{"formula": "gaseous SnMe3(NC4H8)", "case": "name: trimethyl(pyrrolidino)tin", "xc": "binary-encounter-Bethe (BEB) theory on Hartree-Fock orbitals with an ωB97M-V threshold", "remark": "this method missed its lab check", "maximum total electron ionization cross section σ_max [Å²]": 25.1}
{"formula": "interstitial Cl in amorphous In-Ga-Zn-O with an In:Ga:Zn atomic ratio of 1:4:1", "case": "site where the -1 charge state is a chloride anion, Cl coordinated to one Zn at 2.43 Å and two In at 2.83 and 3.00 Å, EF at the conduction band edge, with respect to 1/2 Cl₂", "xc": "DD-PBE0", "remark": "a learned potential made the glass; not checked against measurements; one site in one model", "ΔEf (charge -1) [eV]": -1.14}